monoclinic HfO2, pair made of substitutional Ba on the Hf site and substitutional Ta on the Hf site, spin magnetic moments of 0 and 1 μB in charge states +1 and 0, respectively / HSE06 hybrid DFT (remark: one charge is never the lowest (negative U); such energies were too low in their lab check) / photon energy of vertical emission on electron capture at charge +1, if radiative: 0.24 eV